First-principles data

With HSE06, we obtain for an In-site vacancy near the interface of Al$_{2}$O$_{3}$ atop In-terminated InP(001) (depth 1.2 Å into InP from interface 1 (top cation-terminated InP(001)/Al$_{2}$O$_{3}$ interface), bonded to 2 O and 2 P) (remark: one site in one model; one charge is only metastable; this method missed its lab check) an optical (vertical) defect level for charge -2 → -3, referenced to the valence band edge of InP of 2.02 eV, a structural relaxation energy after vertical charging, q = -2 to q = -3 of 0.40 eV, an optical (vertical) defect level for charge -3 → -2, referenced to the valence band edge of InP of 1.17 eV, a structural relaxation energy after vertical charging, q = -3 to q = -2 of 0.45 eV and a configuration-coordinate difference ΔQ between the -2 and -3 charge states of 5.1 amu^½ Å. With HSE06, we obtain for an O vacancy with 2 H atoms added near the interface between amorphous Al$_{2}$O$_{3}$ and β-Ga$_{2}$O$_{3}$($\bar{2}$01) (site 3.3 Å deep in the β-Ga$_{2}$O$_{3}$ layer from interface 1) (remark: one site in one model) a spin-only total magnetic moment of the supercell, charge state +1 of 1 μ_B and a largest local magnetic moment by Hirshfeld analysis, on Ga, charge state +1 of 0.21 μ_B. With r2SCAN, we obtain for interstitial oxygen in amorphous In$_{2}$O$_{3}$ (site where it relaxes to a peroxide ion at charge 0, O bonded to In (2.16, 2.22 Å) and its partner O to In (2.11, 2.33, 2.53 Å), E$_{F}$ at the conduction band bottom, against ½O$_{2}$) (remark: a learned potential made the glass; not checked against measurements, and a related check on crystals missed; a single hole may be bound too weakly; one site in one model) a ΔE$_{f}$ (charge -1) of 0.19 eV. With r2SCAN+rVV10, we obtain for the band of the antisymmetric C-H stretch of CH3 bonded to two Rh (one mode per cell) at the reacting site after the step AlMe3 → AlMe2* + Me* on clean Rh(111) (cell area 1.0 nm²) (remark: the product may have lower forms) a mean internuclear distance r of the bonds taking part in the stretch of 1.096 angstrom and a Cartesian spring constant between the bonded atoms along the internuclear axis of 29.5 eV/Å².